DFT results

According to r2SCAN, the (112̄0) surface of Gd₆MoO₁₂ in R3̄, #148 (top layer Gd, then O, from the bulk band edges) has an electron affinity of 1.55 eV.
According to r2SCAN, the (1 1 0) surface of half-Heusler VRuSb in F4̄3m, #216 (top layer VRuSb, then VRuSb, from the bulk band edges) has an electron affinity of 4.07 eV.
According to r2SCAN, the (011̄2) surface of alpha-gallium fluoride (top layer a half-occupied layer of F, then F and Ga, from the bulk band edges) has an electron affinity of 5.89 eV.
According to HSE06, the (101̄0) surface of wurtzite boron nitride (top layer BN, then BN, from the bulk band edges) has an electron affinity of 0.59 eV. When BN (cubic, F-43m) is measured, the electron affinity is -0.3 eV.
According to r2SCAN+U, the (210) surface of perovskite KNiF3 in Pm-3m (ending in KF over NiF2, from the bulk band edges) has an electron affinity of 1.30 eV.
At the HSE06 level, the (0001) surface of Ba3ZnTa2O9 in P-3m1 (ending in half a plane of Zn over Ba, from the bulk band edges) shows an electron affinity of 0.29 eV.
According to HSE06, the (101̄0) surface of Cs₃Nb₂Br₉ in P6₃/mmc, #194 (top layer Br, then a half-occupied layer of Cs and 4 Br, from the bulk band edges) has an electron affinity of 3.49 eV.
At the HSE06 level, the (1 0 0) surface of spinel MgRh₂O₄ (top layer a half-occupied layer of Mg, then 2 O, from the bulk band edges) shows an electron affinity of 2.23 eV.
At the HSE06 level, the (112̄0) surface of BaSn₃O₄ in P6̄2c, #190 (top layer BaO, then Sn, from the bulk band edges) shows an electron affinity of 1.69 eV.
According to r2SCAN, the (110) surface of BaNb8O14 in Pbam (ending in Ba2O2 over Nb, from the bulk band edges) has an electron affinity of 2.54 eV.
At the r2SCAN+U level, the (1 0 1̄) surface of KMnHP₃O₁₀ in C2/c, #15 (top layer O (out of PO), then P (out of PO) and 2 O, from the bulk band edges) shows an electron affinity of 6.66 eV.
According to r2SCAN, the (10-11) surface of Ba4TiRu3O12 in R-3m (ending in Ba over O, from the bulk band edges) has an electron affinity of 2.89 eV.
At the HSE06 level, the (1 0 0) surface of β-NaFeO2-type cadmium germanium nitride (top layer N, then CdGe, from the bulk band edges) shows an electron affinity of 4.12 eV.
At the HSE06 level, the (0 0 1) surface of Ca₃MgTe₄ in P4/mmm, #123 (top layer CaTe, then CaTe and CaTe, from the bulk band edges) shows an electron affinity of 2.68 eV.
According to HSE06, the (001) surface of InGaAlSb3 in Imm2 (ending in half a plane of In over Sb and Al, from the bulk band edges) has an electron affinity of 3.56 eV.
At the HSE06 level, the (0 0 1) surface of Ba₅Mo₂N₇ in P1̄, #2 (top layer MoN, then BaN, from the bulk band edges) shows an electron affinity of 1.90 eV.
According to r2SCAN+rVV10, the (1 0 0) surface of SiAs₄Se₈ in F4̄3m, #216 (top layer As₂Se₄, then Si, from the bulk band edges) has an electron affinity of 4.62 eV.
According to HSE06, the (1 0 3) surface of Ag₂MgSnSe₄ in I4̄2m, #121 (top layer Se, then Sn, from the bulk band edges) has an electron affinity of 4.92 eV.
According to r2SCAN, the (0001) surface of corundum-type gallium oxide (top layer Ga, then 3 O, from the bulk band edges) has an electron affinity of 3.48 eV. In experiments on Ga2O3 (C2/m), the electron affinity is 4 eV.
According to r2SCAN+rVV10, the (1 0 0) surface of C₃H₃F₃NNaO₃S in Pnma, #62 (top layer HF, then 2 F, from the bulk band edges) has an electron affinity of 0.29 eV.
At the r2SCAN level, the (1 1 1̄) surface of Cu₂MgSiTeSe₃ in Cm, #8 (top layer a half-occupied layer of Mg, then Se, from the bulk band edges) shows an electron affinity of 3.85 eV.
At the r2SCAN+U level, the (010) surface of NiS3O9 in Cc (ending in half a plane of Ni over O, from the bulk band edges) shows an electron affinity of 6.34 eV.
According to r2SCAN, the (0 0 1) surface of Mg₂Si₅N₈ in Cc, #9 (top layer Si, then Mg, from the bulk band edges) has an electron affinity of 1.91 eV.
At the r2SCAN+rVV10 level, the (110) surface of Sr5In2P6 in Pbam (ending in half a plane of Sr over P, from the bulk band edges) shows an electron affinity of 2.13 eV.